First-principles data

TS1 structure on the aqueous-phase pathway for In–P scission of In(OH)2(H2O)-PH2 (a molecular model of InP) by the OH⁻ anion, no further explicit waters, etchant at 1 mol/L, hydrolysis; at this point: In-O forms and In-P breaks by ωB97M-V/SMD//B3LYP-D4 -> WBI(In–P_leaving) 0.15, q_IAO(central In) 1.57 e, intrinsic atomic orbital (IAO) charge of the departing phosphorus -0.62 e, WBI of the forming In–O bond 0.29